Simulation summary

At the r²SCAN level, the (100) surface plane of zirconium gold carbide Zr₂AuC (Cmcm, No. 63) (slab thickness = 8.1 Å) shows a surface energy of 2.20 J/m².
According to GGA-PBEsol, Cs substituting for Ba (14-fold site) in Ba5Bi3 (P63/mcm) (1 in 20) has a substitution energy of 0.73 eV.
At the DFT-LDA level, Sc₂PBi (R3m, No. 160) shows a density of states within about 0.4 eV of the Fermi level of 0.701 states/eV per atom.
At the HSE12s level, a (10-10) slab of Mg₆MnGa₂ intermetallic (approximately 14 Å thick, indexed in the ordered unit cell, with Sn on the outermost Ga sites) (remark: doubtful) shows a work function of 3.97 eV.
According to vdW-DF-cx, the (11-20) surface of RbTlI2 (R3m) (14.7 Å film) has a calculated smallest direct gap of 2.877 eV.
According to PET-OMat-S (machine-learned potential), a neutral C vacancy in Y2FeZnC (P4/mmm) (30-atom cell, from the pure elements) has a formation energy of 1.80 eV.
At the HSE12 level, In₂Al₃PAs₄(010) surface (Cm, No. 8) (slab thickness = 8.2 Å) shows a calculated band gap of 2.10 eV.
At the r²SCAN level, As incorporated on the Cu sublattice in stannite Cu₂ZnSnS₄ (1-in-10 replacement) shows a substitution energy of 3.19 eV.
At the SOGGA level, the (10-10) surface plane of scandium zinc silicide Sc₃Zn₄Si₂ (P-62m, No. 189) (slab thickness = 16.7 Å) shows a density of states within about 0.2 eV of the Fermi level of 0.393 states/eV per atom.
At the HSE level, CuIrRu₈Ni₆ intermetallic (C2/m, No. 12) shows a formation energy of 0.28 eV per atom.
According to GGA-PBEsol, 2H-YCuO₂(11-20) surface (slab thickness = 7.0 Å) has a calculated smallest direct gap of 2.018 eV.
According to GGA-PBEsol, Al incorporated on the Ga sublattice in lanthanum gallium telluride La₂GaTe (Cmcm, No. 63) (1-in-8 replacement) has a density of states within about 0.4 eV of the Fermi level of 0.834 states/eV per atom.
At the RS-DDH level, a neutral Cl vacancy in InSbCl6 (P312) (24-atom cell) (remark: doubtful) shows a calculated widest gap near the Fermi level of 2.193 eV.
At the r²SCAN level, the (001) surface plane of niobium cobalt silicide NbCoSi (P4/nmm, No. 129) (slab thickness = 18.5 Å) shows a density of states within about 0.2 eV of the Fermi level of 0.439 states/eV per atom.
At the r²SCAN level, the tungsten cobalt germanide WCoGe (P-62m, No. 189) shows a volume of 13.3 Å³ per atom.
According to GGA-PBEsol, Ag₂TlAsS₄ (I222, No. 23) (remark: without LO-TO splitting) has a highest zone-center phonon of 383 cm⁻¹.